Simulation summary

compound & system & functional & remark & result \\
\hline
baddeleyite-type HfO$_2$ & Tc atom occupying a Hf lattice site, spin magnetic moments of 1 and 0 μB in charge states -4 and -5, respectively & DD-r2SCAN & one charge is never the lowest (negative U); such values missed their lab check & vertical emission energy if radiative (electron capture at charge -4) 0.07 eV; vertical photoionization energy (electron release from charge -5) 1.82 eV \\
beta-Si$_{3}$N$_{4}$ & vacancy–germanium complex (V$_{N}$–Ge$_{Si}$), N site in a shell of 3 Si, mean radius 1.73 Å, charge states 0 and -1 with net moments of 1 μB and 0 μB respectively, the -1 state being metastable & HISS & such values missed their lab check & vertical emission energy if radiative (electron capture at charge 0) 1.83 eV; vertical photoionization energy (electron release from charge -1) 4.29 eV; vertical emission energy if radiative (hole capture at charge -1) 2.33 eV; vertical photoionization energy (hole release from charge 0) 4.79 eV \\